Computed values

GaAl3N4 (C2/m), (001)-plane biaxial strain: -1% by HSE06+BSE -> n(589 nm) with excitonic effects 2.411
AlB3N4 (P-4m2), at 12 GPa by HSE06+BSE -> n(589 nm) with excitonic effects 2.149
BeAg2I2Br2 (Fmm2) by HSE06+BSE -> n(589 nm) with excitonic effects 2.164
Sc2ZnGeO6 (R3), sheared by +5.4% between the [11-20] and [1-100] axes by HSE06+BSE -> n(589 nm) with excitonic effects 2.132
KLuO2 (P63/mmc) by HSE06+BSE -> n(589 nm) with excitonic effects 1.976
YAl3O6 (R-3) by HSE06+BSE -> n(589 nm) with excitonic effects 1.901
InScGe2O7 (C2) by HSE06+BSE -> n(589 nm) with excitonic effects 2.019
CaMg2Se3 (Immm), with the lattice vectors of CaMg2S3 by HSE06+BSE -> n(589 nm) with excitonic effects 2.667
CaPbCl4 (P4/mmm) by HSE06+BSE -> n(589 nm) with excitonic effects 2.202
Mg3CdSe4 (P-43m) by HSE06+BSE -> n(589 nm) with excitonic effects 2.551
rock salt MgSe by HSE06+BSE -> n(589 nm) with excitonic effects 2.779; vs experimental value: refractive index 2.44 (rock salt, at 589 nm)
SrSnO3 (R-3c) by HSE06+BSE -> n(589 nm) with excitonic effects 2.070